Simulation summary

Compound, System, Theory, Remark, Segregation energy from a substitutional site in bulk CuAl2 (negative if bound) (most stable site) [eV]
Mg substituting for Al at the coincidence interface of Al-terminated θ-CuAl2(001) with two sheets of graphene, "a single solute atom per 1.08 nm², 3:20 in-plane cell ratio, misoriented by 15°, graphene strained 3.5%/-0.4%", RPBE+D4, "not checked against measurements; an idealized interface, with no sites tried inside the graphene; its dispersion energy is unsure; its electronic state is unsure", -0.99
Ti substituting for Al at the coincidence interface of Al-terminated θ-CuAl2(001) with TiN(001), "one solute atom per 0.72 nm², matched at 1:4 surface cells, rotated by 0°, TiN strained by 0.3% and 0.3%", RPBE, "not checked against measurements; an idealized interface, with no sites tried inside the TiN", -0.16